DFT results

[HISS] VRh in P4/mmm, (110) surface, 15.3 Å film: density of electronic states g(E) within roughly 0.2 eV on either side of the Fermi level = 0.690 states/eV per atom
[PBEsol] TaNi2Al3 in P4/mmm, (110) surface, 6.1 Å film: density of electronic states g(E) within roughly 0.2 eV on either side of the Fermi level = 0.663 states/eV per atom